Computed values

* ordered Zr0.5Ti0.5Sb0.5As0.5 (P-6m2, no. 187): r2SCAN meta-GGA (remark: metallic, and in good metals electrons carry most of the heat) K/μ 1.72, longitudinal elastic wave velocity (vl) 5.45 km/s, transverse sound velocity 3.12 km/s, average sound velocity 3.46 km/s, T_Debye 375 K, minimal lattice thermal conductivity (k_min) 0.86 W/m-K